Calculated properties

Calculations on SiI2N(C(CH3)(NCH3))(CH3) adsorbed on Si-terminated MnP-type RhSi(011) (axes b < a < c) with optB88-vdW//rev-vdW-DF2 (remark: the same calculation in rev-vdW-DF2 missed its lab check; some starts fell apart, so it may be short-lived) yield a formation energy (against CH4(g), NH3(g), SiH4(g), HI(g) and H2(g)) of -0.38 eV.